[GGA-PBEsol] PtTe4W in P-3m1: mass density = 9.838 g/cm³, average nearest-neighbor distance = 2.705 angstrom, length of lattice vector a = 3.848 angstrom, c = 11.71 angstrom, average nearest-neighbor distance at the 6-coordinate W site = 2.759 angstrom